Simulation summary

[r2SCAN] rhombohedral Fe3Mg3O8 (R-3m): spin stiffness D = 227 meV Å², exchange stiffness = 3.7 pJ/m
[r2SCAN] tetragonal AgAu2La2 (P4/mbm), 197Au Mössbauer spectroscopy: Mössbauer quadrupole splitting of gold = 2.03 mm/s, EFG tensor eigenvalue V_zz for Au = 19.1 ×10²¹ V/m², Au quadrupolar asymmetry parameter η_Q = 0.07